Calculated properties

formula, symmetry, case, theory, remark, cell spin magnetic moment [μ_B], maximum local spin moment [μ_B]
monoclinic ordered Sc0.8Al0.2N, "C2/m, no. 12", "neutral vacancy on the scandium sublattice (V_Sc) (site 1 of 2), 30-atom cell", r2SCAN+rVV10, "doubtful: the moment doesn't fit the electron count, so bands are partly filled on this k-mesh", 1.853, 0.220
rhombohedral LiYNCl, "R3m, no. 160", "neutral hydrogen interstitial (H_i), 28-atom cell", PBEsol, -, 1, 0.104
rhombohedral GaAlAsSb, "R3m, no. 160", "oxygen substitutional on arsenic (O_As), 1 in 7", PBE, doubtful, 0.331, 0.049
rhombohedral IGZO (InGaZnO4), "R3m, no. 160", "neutral zinc-on-gallium antisite defect (Zn_Ga), 28-atom cell", PBEsol, "doubtful: the moment doesn't fit the electron count, so bands are partly filled on this k-mesh", 0.783, 0.137
trigonal InGaSeTe, "P3m1, no. 156", "bismuth substitutional on selenium (Bi_Se) (next to 3 In), 1 in 8", PBE+D3(BJ), doubtful, 0.156, 0.009
SbI3Cl8, P-1, "Se substituting for Cl (site 2 of 4), 1 in 24", PBE+D3(BJ), -, 1, 0.374
Y3ScIn4Al4N12, P3m1, "neutral In vacancy (site 1 of 2), 24-atom cell", PBE, "doubtful: the moment doesn't fit the electron count, so bands are partly filled on this k-mesh", 2.748, 0.371
trigonal ordered CdS0.5Se0.5, "P3m1, no. 156", "antimony substitutional on selenium (Sb_Se) (site 1 of 3), 1 in 9", LDA, "doubtful: the moment doesn't fit the electron count, so bands are partly filled on this k-mesh", 0.555, 0.260
trigonal Al4As3Bi, "P3m1, no. 156", "neutral vacancy on the arsenic sublattice (V_As) (site 1 of 3), 32-atom cell", PBE+D3, doubtful, 0.477, 0.039
hexagonal ordered Ge1.5Si1.5N4, "P-6, no. 174", "antimony substitutional on germanium (Sb_Ge), 1 in 6", PBEsol, doubtful, 0.500, 0.090
zhangpeishanite (BaFCl), -, "neutral vacancy on the chlorine sublattice (V_Cl), 24-atom cell", PBE, -, 1, 0.015
O3-type sodium chromium disulfide, -, "neutral vacancy on the sulfur sublattice (V_S), 28-atom cell", PBEsol, -, 21, 2.684
Ge3SiO8, C2, "In substituting for Ge (site 2 of 2), 1 in 6", r2SCAN, -, 1, 0.481
MgGa2GeN4, I-4, "neutral Mg vacancy, 32-atom cell", r2SCAN, -, 2, 0.378
cubic CsRbNaScF6, "F-43m, no. 216", "strontium substitutional on cesium (Sr_Cs), 1 in 4", PBEsol, "doubtful: the k-mesh, or the interpolation on it, may be too coarse", 0.926, 0.176
hexagonal Ni3Zn2O8, "P63mc, no. 186", "neutral vacancy on the zinc sublattice (V_Zn) (4-fold site), 26-atom cell", LAK, -, 2, 0.458
orthorhombic ordered Hf0.75Zr0.25O2, "Pmm2, no. 25", "neutral vacancy on the hafnium sublattice (V_Hf) (site 1 of 2), 24-atom cell", r2SCAN, -, 4, 0.752
rhombohedral CrGaO3, "R3c, no. 161", "germanium substitutional on gallium (Ge_Ga), 12.5% Ge", LDA, -, 25, 3.193
monoclinic Ga2Al6SiN7, "Pm, no. 6", far pair, PBE, "doubtful: the moment doesn't fit the electron count, so bands are partly filled on this k-mesh", 0.740, 0.073
2H-SiC, P63mc, "Bi substituting for Si, 1 in 18", LDA, "doubtful: the moment doesn't fit the electron count, so bands are partly filled on this k-mesh", 0.519, 0.053
hexagonal ordered GaSe0.5S0.5, "P-6m2, no. 187", "antimony substitutional on selenium (Sb_Se), 1 in 8", r2SCAN+rVV10, doubtful, 0.376, 0.096
PbSi4C5, I-4, "neutral Si vacancy, 30-atom cell", LDA, -, 2, 0.633
tetragonal Li4NF, "I41/a, no. 88", "neutral vacancy on the fluorine sublattice (V_F), 24-atom cell", PBEsol, -, 0.958, 0.040
rhombohedral Li2TaPO6, "R3, no. 146", "ruthenium substitutional on phosphorus (Ru_P), 1 in 4", PBEsol, doubtful, 3.001, 1.844
4H-zinc sulfide, -, "arsenic substitutional on sulfur (As_S) (site 2 of 2), 1 in 16", PBEsol, "doubtful: the moment doesn't fit the electron count, so bands are partly filled on this k-mesh", 0.564, 0.141
monoclinic silicon (Si), "C2/m, no. 12", "neutral silicon vacancy (V_Si) (site 4 of 4), 48-atom cell", SCC-DFTB (tight binding), -, 0.000, 0.000
monoclinic YSc2In3N6, "Cm, no. 8", "neutral vacancy on the indium sublattice (V_In) (site 2 of 3), 24-atom cell", PBE, "doubtful: the moment doesn't fit the electron count, so bands are partly filled on this k-mesh", 1.627, 0.225
tetragonal Li2PtH4, "I4/mmm, no. 139", "neutral vacancy on the lithium sublattice (V_Li), 28-atom cell", r2SCAN, -, 1, 0.179
tetragonal SrSnN2, "P4/nmm, no. 129", "niobium substitutional on tin (Nb_Sn), 1 in 8", PBEsol, "doubtful: the moment doesn't fit the electron count, so bands are partly filled on this k-mesh", 0.664, 0.286
orthorhombic Ti2N2ClBr, "Pmm2, no. 25", "tellurium substitutional on bromine (Te_Br), 1 in 4", LDA, doubtful, 0.499, 0.142
orthorhombic MgZn2O3, "Cmc21, no. 36", "neutral vacancy on the zinc sublattice (V_Zn) (site 1 of 2), 24-atom cell", r2SCAN, -, 2, 0.419
Mg6S5Se, P3m1, "Sb substituting for Se, 1 in 4", r2SCAN, "doubtful: the moment doesn't fit the electron count, so bands are partly filled on this k-mesh", 0.778, 0.241